DFT results

Sc4YN5 [C2/m, no. 12]
functional: PET-OMat-S (machine-learned potential)
softest optical mode frequency at q = 0 (negative if unstable): 174.9 cm⁻¹

SnGeSb2Te5 [Cm, no. 8]
functional: GGA-PBE
softest optical mode frequency at q = 0 (negative if unstable): -46.02 cm⁻¹

PdIrGe [P4/nmm, no. 129]
functional: GGA-PBEsol
softest optical mode frequency at q = 0 (negative if unstable): 35.70 cm⁻¹

Ir2SbAsS2 [P21]
functional: PET-OMAD-S+D3(BJ) (machine-learned potential)
softest optical mode frequency at q = 0 (negative if unstable): 108.3 cm⁻¹